Calculated properties

CuSnO2 [P4mm] was studied in MACE-MPA-0 (machine-learned potential) (remark: doubtful: it includes the strain energy of another functional's geometry), where its energy relative to the composition-weighted average of SnO and CuO in their P4/nmm forms equals 23.66 meV per atom.